{"compound": "CaV₂O₅", "space_group": "C2/c, monoclinic", "method": "r2SCAN meta-GGA", "E_form [eV per atom]": -2.90}